Computed values

* Co(CO)3(NO) adsorbed at the hydroxylated (001) surface of anatase TiO2, with a terminal OH density of 4.7 nm⁻², non-dissociative adsorption, θ = 0.78 nm⁻²: ωB97M-V//r2SCAN+rVV10 (remark: not checked against measurements; the real surface's reconstruction is left out) adsorbate binding energy E_b (more negative = stronger binding) -0.59 eV
* CO on an initially clean (010) face of NiSi, orthorhombic Pnma cell, shortest axis b, non-dissociative adsorption, θ = 0.89 nm⁻²: vdW-DF2 (remark: not checked against measurements; the thin slab distorts; the surface is metastable, as it has a lower form) adsorbate binding energy E_b (more negative = stronger binding) -0.83 eV
* 1,3-dimethylimidazol-2-ylidene adsorbed on TiN(111), with a full layer of O in the places of the next N, and H on one O in three, non-dissociative adsorption, θ = 1.08 nm⁻²: rev-vdW-DF2 (remark: not checked against measurements; the search probably missed a loosely bound state; an idealized termination; at best metastable, as a reacted form is lower in r2SCAN+rVV10; a bond of the surface opens) adsorbate binding energy E_b (more negative = stronger binding) 1.01 eV
* Ir(EtCp)(cod) adsorbed on Al/Ir-terminated IrAl(110) precovered with 4.5 Al per nm², 1.79 nm² cell, cod: 1,5-cyclooctadiene: RPBE//rev-vdW-DF2 (remark: the same calculation in rev-vdW-DF2 missed its lab check on clean surfaces) adsorption energy ΔE_ads (exothermic negative) -1.26 eV
* Si(OEt)4 adsorbed on amorphous InGaZnO4 with 6.9 OH per nm², coverage 0.86 per nm², intact: rev-vdW-DF2//r2SCAN+rVV10 (remark: not checked against measurements; partly dissociated, with a bond stretched by over 18%; one small patch, and a learned potential made the glass; the surface is metastable, as it has a lower form; a bond of the surface opens) adsorbate binding energy E_b (more negative = stronger binding) -1.41 eV
* PCl3 on Ru(0001)-(1×1)-H with H in fcc hollow sites, non-dissociative adsorption, θ = 0.99 nm⁻²: rev-vdW-DF2 (remark: not checked against measurements) adsorbate binding energy E_b (more negative = stronger binding) -0.57 eV
* C2H4 adsorbed on the clean α-Al2O3(0001) surface, non-dissociative adsorption, θ = 0.73 nm⁻²: rev-vdW-DF2//r2SCAN+rVV10 adsorbate binding energy E_b (more negative = stronger binding) -0.79 eV
* CH3F on Si(100)-(2×1) with each dimer atom capped by a single H, non-dissociative adsorption, θ = 0.85 nm⁻²: rev-vdW-DF2//r2SCAN+rVV10 (remark: not checked against measurements) adsorbate binding energy E_b (more negative = stronger binding) -0.22 eV
* MeOH adsorbed on bare α-quartz SiO2(0001), closed by siloxane bridges, non-dissociative adsorption, θ = 0.70 nm⁻²: r2SCAN+rVV10 (remark: not checked against measurements) adsorbate binding energy E_b (more negative = stronger binding) -0.28 eV
* EtSH adsorbed on β-Si3N4(0001) with 6.0 NH2 and 6.0 NH per nm², non-dissociative adsorption, θ = 0.67 nm⁻²: RPA+rSE@PBEsol//r2SCAN+rVV10 (remark: not checked against measurements) adsorbate binding energy E_b (more negative = stronger binding) -0.39 eV
* Cl atom adsorbed on Ir(111) at an I precoverage of 5.8 nm⁻², periodic surface cell of 1.03 square nanometres: r2SCAN+rVV10//rev-vdW-DF2 (remark: the same calculation in rev-vdW-DF2 missed its lab check on clean surfaces) adsorption energy ΔE_ads (exothermic negative) -3.21 eV, change in adsorbate binding energy from the clean surface (positive = weakened, negative = strengthened) 0.19 eV
* SiHBr3–TiSi2(131) adsorption system (Strukturbericht C54 substrate, Si/Ti termination, Miller indices in the a < b < c setting): optB88-vdW//rev-vdW-DF2 (remark: the same calculation in rev-vdW-DF2 missed its lab check; some starts fell apart, so it may be short-lived) adsorption energy ΔE_ads (exothermic negative) -1.29 eV, E_form (ref. HBr(g), SiH4(g), H2(g)) -3.65 eV